Simulation summary

HfZrN2F2 [P-4m2], neutral F vacancy, 24-atom cell by GGA-PBEsol => mean outward relaxation of the nearest neighbours around the defect -0.037 angstrom, maximum host-atom displacement 0.065 angstrom
MgCdSSe [R3m, #160], S_Se^{0}, 28-atom host supercell by GGA-PBEsol => mean outward relaxation of the nearest neighbours around the defect -0.089 angstrom, maximum host-atom displacement 0.111 angstrom
Na2CO3 [P-1, #2], V_C^{0}, 36-atom host supercell by GGA-PBE => mean outward relaxation of the nearest neighbours around the defect -0.338 angstrom, maximum host-atom displacement 0.899 angstrom
Mo2Ta2AsP3 [Cm, #8], As_P^{0} (site 3 of 3), 24-atom host supercell by r²SCAN => mean outward relaxation of the nearest neighbours around the defect 0.049 angstrom, maximum host-atom displacement 0.054 angstrom